Calculated properties

DFT-HSE06 gives Cu<sub>2</sub>Pd<sub>4</sub>SiY (space group R-3m, no. 166) (+1.5% (0001) biaxial strain) a mean atomic volume of 15.5 Å³ per atom.
DFT-HSE06 gives Ag<sub>2</sub>O<sub>2</sub>Pd (space group Immm, no. 71) a calculated E<sub>g</sub> of 1.13 eV.
DFT-r2SCAN gives K7Au5Sb4O16 (space group P2) an average electronic part of the relative permittivity of 4.131 and an orientationally averaged refractive index in the long-wavelength limit of 2.033.
DFT-r2SCAN predicts that CrP<sub>2</sub> (space group P6<sub>3</sub>/mmc, no. 194) has a Debye temperature from elastic wave velocities of 570.3 K.
DFT-PBEsol gives Ag<sub>4</sub>Au<sub>3</sub>Sr<sub>2</sub> (space group Fmmm, no. 69) an electronic DOS in a window of about ±0.2 eV centered on the Fermi energy of 0.330 states/eV per atom.
HSE03 predicts that HfSe<sub>3</sub> (space group Cmcm, no. 63) (+0.5% (010) biaxial strain) has a calculated E<sub>g</sub> of 0.76 eV. Measurements on unstrained HfSe3 (ZrSe3 type, P21/m) find an optical gap of 1.02 eV (diffuse reflectance spectroscopy).
DFT-HSE06 gives Cd<sub>3</sub>HgSe<sub>4</sub> (space group R3m, no. 160) (in the unit cell of HgCd<sub>3</sub>S<sub>4</sub>) a calculated E<sub>g</sub> of 1.16 eV.
DFT-HSE06 predicts that CoPd<sub>2</sub>Si<sub>4</sub>Ti<sub>2</sub> (space group P-3m1, no. 164) (uniaxially strained by +1.6% along [11-20]) has a calculated E<sub>g</sub> of 0.00 eV.